At the r²SCAN with HSE06 band edges level, a hydrogen interstitial in olivine-type Mg₂GeS₄ shows a charge-state transition level (+/-) referenced to the VBM of 2.29 eV and a charge-state transition level (+/-) under the CBM of 1.20 eV.
At the r²SCAN+rVV10 with HSE06 band edges level, a vacant oxygen site in C₈H₇KO₂S in #14 (site 4e at 0.1 0.06 0.66) shows a charge-state transition level (2+/+) referenced to the VBM of 0.33 eV, a charge-state transition level (2+/+) under the CBM of 3.98 eV, a charge-state transition level (+/0) referenced to the VBM of 1.69 eV, a charge-state transition level (+/0) under the CBM of 2.62 eV, a charge-state transition level (0/-) referenced to the VBM of 3.40 eV and a charge-state transition level (0/-) under the CBM of 0.90 eV.